First-principles data

* CoSeO3·H2O (space group P2_1/c): r2SCAN+U+rVV10 magnetic moment 0.00 μB per atom